First-principles data

Hf3TiIn2C2 in P3m1, trigonal by r²SCAN -> mass density 10.23 g/cm^3, decomposition energy (negative if stable) 16 meV atom⁻¹, E_coh per atom 6.27 eV atom⁻¹, DOS at EF 0.25 per eV per atom
Ag2CuTaTe4 in P-42m, tetragonal by HSEsol, of the electrons alone, at long wavelengths -> optical anisotropy Δn 0.103, refraction index 2.587
Ir2HfSi in Cmcm, orthorhombic by r²SCAN -> intrinsic resistivity at 300 K 56.2 μΩ-cm
Mo2OsB2 in Pnnm, orthorhombic by G₀W₀@r2SCAN -> G0W0 electron lifetime at 2 eV 6.3 fs, λ_IMFP of electrons at an energy of 2 eV (G0W0) 1.6 nm, λ_IMFP of electrons at an energy of 5 eV (G0W0) 0.7 nm, hot-hole lifetime at 2 eV (G0W0) 9.4 fs, inelastic scattering length of holes at 2 eV in the G0W0 approximation 2.2 nm
tetragonal Mo2N by r²SCAN -> principal plasma energy ratio ħω_p,mid/ħω_p,max 1, solar absorption efficiency of a flat surface 38 %, visible light transmittance of a film 200 nm thick 0.00 %, localised surface plasmon Q factor (−ε1/ε2) for 555 nm light 0.00, reflectance R at λ = 555 nm 58 %, polarization contrast in reflectance at 555 nm 1 points
ZrTa2B4 in Immm, orthorhombic by the Boltzmann equation for a metal (on r2SCAN's electron-phonon coupling, with PBEsol's spin-orbit correction) -> electronic mean free path ℓ at T = 300 K from r²SCAN, with any spin–orbit coupling correction included 24.5 nm, electron-phonon resistivity ρe-ph at T = 300 K 12.14 μΩ-cm, electrical resistivity of a square nanowire 8 nm wide at 300 K (r2SCAN, with any SOC correction) 34.9 μΩ-cm, Drude relaxation time at 300 K (r2SCAN, with any spin-orbit correction) 31.3 fs, ratio of worst-direction to best-direction resistivity in r2SCAN, after any SOC correction 1.29, electrical resistivity due to phonon scattering at 300 K in the direction of highest conductivity (r²SCAN plus any spin-orbit coupling correction) 10.55 μΩ-cm
Zn2BeO3 in Imm2, orthorhombic by r2SCAN+rVV10 -> mass density 5.29 g/cm^3, decomposition energy (negative if stable) 60 meV atom⁻¹, E_coh per atom 4.69 eV atom⁻¹
MgSiO3 in Pm-3m by HSE06 -> calculated smallest direct band-gap energy Eg,dir 5.84 eV; vs experimental value: MgSiO3 (enstatite, Pbca): band gap = 8.8 eV (300 K, normal-incidence specular reflectance)
double perovskite La2NiTiO6 by Boltzmann equation in r2SCAN+U (remark: without scattering by spins) -> lattice thermal conductivity anisotropy κ_max/κ_min at 300 K (r2SCAN+U, BTE) 1.20, κ_lat along the lowest-conductivity axis (T = 300 K, BTE, r²SCAN+U) 3.77 W/(m K), directionally averaged κL at 300 K (BTE, r2SCAN+U) 4.23 W/(m K), r2SCAN+U direction-averaged lattice thermal conductivity κL for 50 nm grains at 300 K 2.2 W/(m K)
half-Heusler YNiBi in F-43m, cubic by r2SCAN+rVV10 -> modulus of elasticity in shear 57 GPa, E 141 GPa
Rb3Ag3As2 in R-3m, rhombohedral by r2SCAN+rVV10 -> net magnetic moment μ 0.00 μB/atom
La3Pd4Zn7 in C2/m, monoclinic by r²SCAN -> volume 19.1 Å3/atom